{"compound": "rhombohedral ordered Mg0.75Zn0.25InAsSe", "space_group": "R3m", "method": "PBEsol", "energy relative to the composition-weighted average of ZnInAsSe and MgInAsSe in their R3m forms [meV per atom]": 2.160}
{"compound": "monoclinic ordered Mg0.5Zn0.5InAsSe", "space_group": "Pm", "method": "LDA", "remark": "doubtful: it includes the strain energy of another functional's geometry", "energy relative to the composition-weighted average of ZnInAsSe and MgInAsSe in their R3m forms [meV per atom]": 1.170}